{"compound": "LaPuBr6", "space_group": "P-3", "method": "PET-OMat-S (machine-learned potential)", "formation enthalpy [eV atom⁻¹]": -1.96}